DFT results

* clean (110) facet of W, MoCl5 adsorbed on a full inhibitor layer of (dimethylamino)dimethyl(3,3,3-trifluoropropyl)silane (bound by SiMe2(C2H4CF3)(NMe2) → SiC6H13NF3* + CH3*; 1.3 per nm²), 1.48 nm² of surface per supercell: r2SCAN+rVV10 (remark: the inhibitors move aside, over an unknown barrier) shortest distance from the molecule's Cl to the surface's W 2.45 Å, shortest distance from the molecule's Mo to the surface's W 2.54 Å, z(Mo, precursor) − z(top heavy atom, undisturbed layer) -5.0 Å, net molecular charge in the adsorbed state (Bader partitioning) -2.01 e